We ran HSE06 hybrid DFT on Cu3AsSe4 (P-43m) (-3% strain applied along the [001] axis) and found that its electronic density of states near the Fermi level (within about 0.2 eV) is 0.161 states/eV per atom.